[ωB97X-D3(BJ)] pre-reactive complex for gas-phase ligand exchange between ZrH2Cl2 and SiH4 to form ZrH3Cl and SiH3Cl, spin multiplicity 1: Si-Cl distance (bond that the reaction forms) = 4.50 Å, Si-Cl Mayer bond order (bond that the reaction forms) = 0.00